Calculated properties

| crystal | system | method | remark | nitrogen partial atomic charge (IAO scheme, ground state) [e] |
|---|---|---|---|---|
| amorphous SiO2 film on amorphous InGaZnO4 | added N atom (bonded to 1 Si at 1.70 Å, 2 Zn at 1.93 to 2.10 Å and 1 In at 2.12 Å; 0.3 Å into the amorphous InGaZnO4 from the interface) at an O vacancy with 2 N in place of 2 O beside it (charge +5; spin moment 1 μB; 1.4 Å into the amorphous InGaZnO4 from the interface) in a stack | hybrid DFT (HSE06) | one small model of the interface; includes a wider rearrangement of the stack; an unsure alignment; atoms move off their sites; the defect has rebonded away from its first site | -1.36 |